First-principles data

formula, symmetry, case, experimental value, method, remark, result
tetragonal Ti4MnRh3, P4/mmm, "(110) face, 8.4 Å slab", -, HSE, doubtful: it includes the strain energy of another functional's geometry, surface energy σ 2.2 J/m²
orthorhombic ScHfZr2, Pnma, "titanium substitutional on zirconium (site 2 of 2), 1 out of 16", -, GGA-PBEsol, -, energy of substitution 0.2 eV
rhombohedral Ca4RhAg3, R-3m, -, -, vdW-DF-C09, -, DOS near EF (about ±0.4 eV) 0.501 states/eV per atom
orthorhombic ordered Sc0.75In0.25N, Pmmn, "(001) face, 12.7 Å slab", -, PET-OMat-S (machine-learned potential), -, surface energy σ 1.6 J/m²
cubic Sr2ZrMnO6, Fm-3m, "lanthanum substitutional on strontium, 1 out of 8", -, r2SCAN-L, not the ground state, M_tot per cell 11 μ_B; maximum spin magnetic moment on a single atom 2.468 μ_B
monoclinic K4AgAu3Zr2S8, C2, -, -, r²SCAN, -, electron effective mass m* 0.35 m_0
monoclinic ordered In0.875Ga0.125Te, C2, "neutral tellurium vacancy (site 4 of 4), 32 atoms per supercell, pure elements as reference", -, GGA-PBEsol, -, formation energy E_f 1.4 eV
tetragonal WRu2Pt, P4/mmm, -, -, LDA (VWN), -, DOS near EF (about ±0.4 eV) 0.617 states/eV per atom
tetragonal Rh8Sn, I4/mmm, "(110) face, 11.5 Å slab", -, r2SCAN+SOC, -, surface energy σ 2.5 J/m²
tetragonal BaIr4Ge6, I-42m, "neutral germanium vacancy (site 2 of 2), 33 atoms per supercell, pure elements as reference", -, GGA-PBEsol, doubtful, formation energy E_f 1.3 eV
monoclinic Ti3Cu2Al4, C2/m, "(001) face, 20.3 Å slab", -, BEEF-vdW, -, workfunction 4.4 eV
orthorhombic Pb4CdTe3S2, Imm2, -, -, HSE, -, formation enthalpy -0.4 eV/atom
cubic AgAu3Sn4Sb4, P-43m, -, -, MACE-MPA-0 (machine-learned potential), -, formation enthalpy 0.0 eV/atom
cubic Sr2RuH6, Fm-3m, -, -, GGA-PBEsol, -, Voigt–Reuss–Hill shear modulus 33.51 GPa; aggregate Young's modulus Y (VRH) 82.89 GPa; elastic stiffness constant C11 107.3 GPa; elastic stiffness constant C12 25.06 GPa; elastic stiffness constant C44 29.22 GPa; ν (Hill average) 0.237
tetragonal Ca2RuNiGe2, P-4m2, "iron substitutional on ruthenium, 1 out of 4", -, GGA-PBEsol, -, energy of substitution 0.4 eV
RaMnSbF, P4/nmm, "(100) surface, 9.0 Å film", -, SOGGA, not the ground state; doubtful: it includes the strain energy of another functional's geometry, surface energy σ 0.5 J/m²
triclinic Ti5Ni4P4, P-1, "neutral nickel-on-phosphorus antisite, 26 atoms per supercell", -, HSE, -, DOS near EF (about ±0.4 eV) 0.494 states/eV per atom
In2SSeTe, Cm, -, -, rVV10, -, cell volume per atom 27 A^3/atom
α-TiAu, -, "aluminum substitutional on titanium, 1 out of 16", -, r²SCAN, -, energy of substitution 0.3 eV
monoclinic InGa6P2N2Sb3, Cm, -, -, r²SCAN, -, average distance from P to its 4 nearest neighbors 2.422 angstrom; average distance from N to its 4 nearest neighbors 2.101 angstrom
tetragonal ordered Ta0.5Nb0.5W2Mo, P-4m2, "zirconium substitutional on tungsten (site 1 of 3), doped with 6.25% zirconium", -, HISS, -, DOS near EF (about ±0.4 eV) 0.381 states/eV per atom
Rh2AgSn4, R-3m, "(10-11) surface, 3.6 Å film", -, GGA-PBEsol, -, surface energy σ 0.9 J/m²
SrNiO3, Pm-3m, "neutral Sr vacancy, 40-atom cell", -, r²SCAN, doubtful, spin polarization near the Fermi level -39.22 %
Ir3Co, I4/mmm, "(100) surface, 7.5 Å film", -, mBEEF, doubtful: it includes the strain energy of another functional's geometry, surface energy σ 3.0 J/m²
orthorhombic Sc3CP, Cmcm, "(110) face, 13.3 Å slab", -, AM05, -, workfunction 2.5 eV
rhombohedral SrLa2ZrO6, R3, -, -, PBE0, -, computed maximum bandgap in the neighbourhood of the Fermi energy 6.446 eV; computed HOMO-LUMO energy gap ΔEHL 6.446 eV
trigonal Pb2CdSeTe2, P3m1, -, -, GGA-PBEsol, -, formation enthalpy -0.4 eV/atom
orthorhombic SrSn2Se3, Pmc21, "(010) face, 11.0 Å slab", -, HSE, -, ionisation energy 5.2 eV
Be2Cd2Sn3PbAs8, C2, -, -, PET-OMAD-S (machine-learned potential), -, Voigt–Reuss–Hill shear modulus 26.16 GPa; aggregate Young's modulus Y (VRH) 67.95 GPa; maximum phonon frequency at Γ (simulation cell) 506.3 1/cm; alloy formation enthalpy from the I-4 parent compounds BeCdSn2As4 and BeCdPb2As4 -2.268 meV/atom; ν (Hill average) 0.299; polycrystalline longitudinal sound velocity 3.957 km/s
Sb2Ga2O4SeS, I4mm, -, -, r²SCAN, -, mh* (harmonic average over directions) 0.649 m_0; maximum phonon frequency at Γ (simulation cell) 623.7 1/cm
isokite (CaMgPO4F), -, "neutral phosphorus vacancy, 48 atoms per supercell", -, HLE16, -, M_tot per cell 0.999 μ_B; maximum spin magnetic moment on a single atom 0.632 μ_B
monoclinic CuSbS2, C2/c, "(001) face, 5.3 Å slab", "CuSbS2 (Pnma): ionisation energy 4.98 eV (thermally treated, after in vacuo surface cleaning, residual Na and oxide, XPS)", LDA, -, ionisation energy 4.9 eV